Co8In(001) (I4/mmm), 5.3 Å film | PBEsol+DMFT | largest local d moment surviving at long times in the paramagnet 1.505 Bohr magnetons | largest instantaneous d-electron local moment 1.826 Bohr magnetons | quasiparticle mass enhancement 1/Z 4.181
Y2Fe3Al (P6_3/mmc) | PBEsol+DMFT | largest local d moment surviving at long times in the paramagnet 1.587 Bohr magnetons | largest instantaneous d-electron local moment 2.289 Bohr magnetons | quasiparticle mass enhancement 1/Z 3.804